Computed values

r2SCAN+rVV10 run on (101)-oriented alpha-cristobalite SiO2 with 4.9 Q3 Si-OH surface sites per nm², band of the antisymmetric Si-Cl stretch of Cl bonded to Si (3 modes per cell) at the reacting site after the step O-SiMe3* + Si2Cl6 → O-Si(SiCl3)Cl2* + SiMe3Cl (earlier: SiMe3(NMe2) binds at O-H and loses NMe2 as HNMe2; SiCl3 = trichlorosilyl), 1.6 nm² cell (remark: such values missed their lab check in r2SCAN+rVV10; the product may have lower forms) finished: intensity-weighted band centre (harmonic) = 595 1/cm, harmonic wavenumber after deuteration (H → D) = 592 1/cm